| compound | space group | system | method | remark | highest optical phonon frequency at Γ [cm⁻¹] |
|---|---|---|---|---|---|
| GeSiC2 | R3m | - | r2SCAN | without LO-TO splitting | 902 |
| Ba2LaNbO6 | R-3 | -1.6% biaxial strain in the (0001) plane | PBEsol | without LO-TO splitting | 773 |